| Compound | Case | Functional | Remark | Pair interaction energy at an interatomic distance of 0.8 Å [eV] | Pair interaction energy at an interatomic distance of 0.9 Å [eV] | Pair interaction energy at an interatomic distance of 1 Å [eV] | Pair interaction energy at an interatomic distance of 1.1 Å [eV] | Pair interaction energy at an interatomic distance of 1.2 Å [eV] | Pair interaction energy at an interatomic distance of 1.3 Å [eV] |
|---|---|---|---|---|---|---|---|---|---|
| isolated neutral He–Ru diatomic system | lowest electronic state found, relative to the separate atoms | scalar-relativistic CCSD(T) | not checked against measurements | 40.67 | 24.94 | 15.31 | 9.376 | 5.779 | 3.638 |